Computed values

[HSE] Ag3MgF7 (space group C2/m): electronic permittivity = 3.21, refractive index = 1.79, birefringence = 0.210, reflectance below the gap = 0.080, electronic polarisability = 14.9 Å³ per formula unit
[r²SCAN] vanadium sulfide (V2S3) (space group P-1), at 300 K: cubic forces at classical thermal displacements percent of harmonic = 18, four phonon percent of heat carrying phonons scattering = 27